compound, case, functional, remark, binding energy per atom relative to isolated adatoms (positive = bound) [eV]
adsorbed nickel cluster of 4 atoms on clean RuO2(110), "most stable structure located, not reacted with the substrate", DFT (PBEsol), the same calculation in r2SCAN+rVV10 missed its lab check; includes a change of the slab's own moment; the program warned about an electronic state; the slab's magnetism may be an artefact, 0.68